Computed values

GGA-PBEsol gives Ba2SnTiO6 (P4/mmm, tetragonal) (on the lattice of Pb2SnTiO6) a lowest Γ-point phonon frequency excluding acoustic modes (imaginary reported as negative) of -162.9 cm⁻¹, an average high-frequency dielectric constant of 5.456, a direction-averaged n(0) of 2.336 and a birefringence (ne − no) of -0.036.